DFT results

r2SCAN+rVV10 gives Zn on Ge's site in free-standing monolayer GeS (puckered) (remark: a lower bound, as the guest's own compounds aren't counted; not checked against measurements) a formation energy of the neutral defect (Ge-rich, Zn from hcp Zn) of -0.64 eV and a formation energy of the neutral defect (S-rich, Zn from hcp Zn) of -0.96 eV.